Computed values

Q: What does r²SCAN give for Sn5O6 in P21/c?
A: The average volume per atom is 17.7 A^3/atom.

Q: What does r²SCAN give for the (130) surface of Cr2B in Fddd?
A: The γ_surf is 3.24 J/m².

Task: estimate the r2SCAN+D4 result for W₆PoSe₅S₆ in No. 12.
Answer: magnetization M 0.00 μB/atom

Task: estimate the r2SCAN+rVV10 result for Tl₃SbSe₄ in No. 217.
Answer: average volume per atom 30.4 A^3/atom

Task: estimate the GGA-PBEsol result for NbInAl₂ (112) in No. 139.
Answer: γ_surf 1.40 J/m²

Q: What does r²SCAN give for HfPt₆Sn (0001) in No. 166 (slab: large)?
A: The DFT-r2SCAN adsorption energy of atomic hydrogen is -0.51 eV, the adsorption energy of OH calculated with the r²SCAN functional is 0.38 eV and the difference in adsorption energy (H minus OH) at the r2SCAN level is -0.88 eV.

Task: estimate the r²SCAN result for KLi2TaSi4O12 in C2.
Answer: magnetization M 0.00 μB/atom

Q: What does r²SCAN give for thorium oxytelluride (ThOTe) in No. 129?
A: The formation energy is -2.90 eV/atom.

Q: What does r²SCAN give for Rb₅Mn₂O₈(O₂)₂ in No. 2?
A: The largest atom-resolved magnetic moment is 0.74 μ_B and the saturation magnetization is 0.11 T.

Task: estimate the r²SCAN result for Ni₂Pd₆CuAu₃Al₆ in No. 38.
Answer: magnetization M 0.00 μB/atom

Task: estimate the r2SCAN+rVV10 result for V_Mg⁰ in MgSnBi₂ in No. 122 (Mg-rich limit).
Answer: energy of formation 1.37 eV

Task: estimate the HSE result for LaAlP₂ in No. 62.
Answer: theoretical band gap Eg 0.44 eV

Task: estimate the r2SCAN+rVV10 result for CsPd₂InGe in No. 129 (spin-restricted).
Answer: average volume per atom 24.2 A^3/atom

Q: What does r²SCAN give for AuGe₂ in No. 205?
A: The crystallographic density Dx is 9.55 g cm⁻³, the energy relative to the most stable decomposition products is 122 meV/atom, the cohesive energy per atom is 3.60 eV/atom and the total density of states (TDOS) at EF is 0.59 per eV per atom.

Task: estimate the the study of adsorption in BEEF-vdW (on RPBE's structures) result for Ti₂Al₅Ge (112) in No. 115 (slab: large).
Answer: BEEF-vdW ensemble uncertainty in the H adsorption energy 0.07 eV, BEEF-vdW ensemble uncertainty in the N adsorption energy 0.39 eV and BEEF-vdW error estimate for the adsorption energy of hydrogen relative to that of nitrogen 0.34 eV

Task: estimate the r²SCAN result for TlLaO₂ (0001) in No. 166.
Answer: γ_surf 0.13 J/m²

Q: What does r²SCAN give for Fe₇Al₂Si₄ in No. 191?
A: The magnetization M is 1.15 μB/atom.

Q: What does HSE give for yttrium molybdate (Y₂Mo₃O₁₂) in No. 15?
A: The theoretical smallest direct gap is 4.73 eV, the crystallographic density Dx is 4.76 g cm⁻³ and the energy relative to the most stable decomposition products is 57 meV/atom.
Experiment gives Y2Mo3O12 (tetragonal, P-421m) a density of 4.79 g/cm³.

Task: estimate the r²SCAN result for La2O2Te in I4/mmm.
Answer: crystallographic density Dx 6.47 g cm⁻³, energy relative to the most stable decomposition products -219 meV/atom and cohesive energy per atom 6.47 eV/atom

Task: estimate the r²SCAN result for MgNiIr5CdB2 in P42/mnm (remark: the magnetic order is undecided).
Answer: magnetization M 0.13 μB/atom

Task: estimate the r2SCAN+rVV10 result for the (100) surface of Zr2S in Pnma.
Answer: vacuum work function 3.68 eV

Q: What does r²SCAN give for L21 Co₂TiSi (spin-restricted)?
A: The crystallographic density Dx is 7.04 g cm⁻³, the cohesive energy per atom is 5.22 eV/atom and the total density of states (TDOS) at EF is 1.32 per eV per atom.

Task: estimate the r²SCAN result for AgAsO₃ in No. 227.
Answer: formation energy -0.92 eV/atom

Q: What does r2SCAN, against HSE06's band edges give for Cu_Ga in Zn₂GaPN₄ in No. 4?
A: The acceptor ionization energy is 1.21 eV and the depth of the deepest Cu level is 1.22 eV.

Task: estimate the r2SCAN+rVV10 result for the (01-15) surface of Sn2SbAs in R-3m.
Answer: γ_surf 0.48 J/m²

Task: estimate the HSEsol result for Bi2Mg15Cd8Se23 in P1.
Answer: theoretical band gap Eg 1.23 eV

Q: What does r2SCAN+rVV10 give for BeSnF4 in Cm?
A: The average volume per atom is 13.8 A^3/atom.

Task: estimate the r²SCAN result for Zn₅Ga₁₆Si₃As₂₄ (001) in No. 3.
Answer: γ_surf 0.69 J/m²

Q: What does r²SCAN give for Ca₉(O₂)(OH)₁₆ in No. 12?
A: The crystallographic density Dx is 2.29 g cm⁻³ and the cohesive energy per atom is 4.49 eV/atom.

Q: What does r²SCAN give for Ti₆InGa₂ (110) in No. 12?
A: The vacuum work function is 4.39 eV.

Q: What does GGA-PBEsol give for ordered Zr₀.₂Ti₀.₈N (001) in No. 87?
A: The γ_surf is 1.44 J/m².

Task: estimate the r²SCAN result for the (10-11) surface of hexagonal ZrP in P63/mmc.
Answer: vacuum work function 4.39 eV